First-principles data

compound & space group & method & bulk modulus K [GPa] \\
\hline
As1 Br5 Sn4 & C2/m & DFT (PBEsol) & 13 \\